YRuSi in P4/nmm, tetragonal by PET-OMAD-S (machine-learned potential) -> shear modulus (VRH average) 53.37 GPa, E_VRH 136.4 GPa, elastic stiffness c11 185.8 GPa, elastic stiffness c12 74.58 GPa, elastic stiffness c13 68.41 GPa, elastic stiffness c33 138.8 GPa
YScAlIn₃Te₆ in C2, monoclinic by PET-OMAD-S (machine-learned potential) -> shear modulus (VRH average) 20.11 GPa, E_VRH 50.49 GPa, highest zone-center phonon frequency of the computed cell 222.4 cm-1, energy of mixing ΔE_mix (reference states: YSc₂In₃Te₆ and YAl₂In₃Te₆, both in space group C2/m) 9.023 meV/atom, polycrystalline Poisson's ratio ν (Hill average) 0.255, polycrystalline longitudinal sound velocity 3.207 km s⁻¹
Fe₈Ir in I4/mmm, tetragonal by PET-OMat-S (machine-learned potential) -> shear modulus (VRH average) 84.94 GPa, E_VRH 212.6 GPa, elastic stiffness c11 217.8 GPa, elastic stiffness c12 105.6 GPa, elastic stiffness c13 103.7 GPa, elastic stiffness c33 221.6 GPa
MnCo3Ni6 in P21/m by MEAM (force field) -> shear modulus (VRH average) 85.03 GPa, E_VRH 222.5 GPa, highest zone-center phonon frequency of the computed cell 308.2 cm-1, polycrystalline Poisson's ratio ν (Hill average) 0.308, polycrystalline longitudinal sound velocity 5.933 km s⁻¹, polycrystalline transverse sound velocity 3.124 km s⁻¹
Mg2TeCl2 in R-3m by MACE-MPA-0+D3(BJ) (machine-learned potential) -> shear modulus (VRH average) 10.57 GPa, E_VRH 26.40 GPa, elastic stiffness c11 54.04 GPa, elastic stiffness c12 14.94 GPa, elastic stiffness c13 6.35 GPa, elastic stiffness c33 18.52 GPa
Cu₃VSe₃S in R3m, rhombohedral by MACE-MPA-0+D3(BJ) (machine-learned potential) -> shear modulus (VRH average) 26.70 GPa, E_VRH 66.40 GPa, highest zone-center phonon frequency of the computed cell 392.2 cm-1, energy of mixing ΔE_mix (reference states: Cu₃VSe₄ and Cu₃VS₄, both in space group P4̄3m) -3.66 meV/atom, polycrystalline Poisson's ratio ν (Hill average) 0.243, polycrystalline longitudinal sound velocity 3.870 km s⁻¹
CaAg4P2 in P42/mnm by PET-OMat-S (machine-learned potential) -> shear modulus (VRH average) 27.53 GPa, E_VRH 73.88 GPa, elastic stiffness c11 120.2 GPa, elastic stiffness c12 59.70 GPa, elastic stiffness c13 59.98 GPa, elastic stiffness c33 102.4 GPa
RbLuPo₂ in R3̄m, rhombohedral by DFT-HSE06 -> shear modulus (VRH average) 16.05 GPa, E_VRH 39.98 GPa, elastic stiffness c11 50.33 GPa, elastic stiffness c12 13.92 GPa, elastic stiffness c13 15.48 GPa, elastic stiffness c33 45.43 GPa
Ga₄AsP₂Bi in P4̄2m, tetragonal by PET-OMat-S+D3(BJ) (machine-learned potential) -> shear modulus (VRH average) 37.24 GPa, E_VRH 93.01 GPa, highest zone-center phonon frequency of the computed cell 321.4 cm-1, energy of mixing ΔE_mix (reference states: Ga₄As₃Bi and Ga₄P₃Bi, both in space group P4̄3m) 3.077 meV/atom, polycrystalline Poisson's ratio ν (Hill average) 0.249, polycrystalline longitudinal sound velocity 4.500 km s⁻¹
SrCaLa2Ag2Te6 in Pm by PET-OMat-S+D3(BJ) (machine-learned potential) -> shear modulus (VRH average) 20.52 GPa, E_VRH 52.32 GPa, highest zone-center phonon frequency of the computed cell 186.0 cm-1, energy of mixing ΔE_mix (reference states: CaLaAgTe₃ and SrLaAgTe₃, both in space group P21/m) 2.786 meV/atom, polycrystalline Poisson's ratio ν (Hill average) 0.275, polycrystalline longitudinal sound velocity 3.276 km s⁻¹
FeIr2Pd in R3m by MACE-MPA-0 (machine-learned potential) -> shear modulus (VRH average) 115.7 GPa, E_VRH 302.2 GPa, elastic stiffness c11 456.7 GPa, elastic stiffness c12 192.2 GPa, elastic stiffness c13 147.9 GPa, elastic stiffness c33 454.1 GPa
Mg2ZrAgAuGa2 in P2/m by PET-MAD-S 1.6 (machine-learned potential) -> shear modulus (VRH average) 43.93 GPa, E_VRH 112.7 GPa, highest zone-center phonon frequency of the computed cell 288.1 cm-1, energy of mixing ΔE_mix (reference states: Mg₂ZrAu₂Ga₂ and Mg₂ZrAg₂Ga₂, both in space group R3̄m) 2.819 meV/atom, polycrystalline Poisson's ratio ν (Hill average) 0.283, polycrystalline longitudinal sound velocity 4.435 km s⁻¹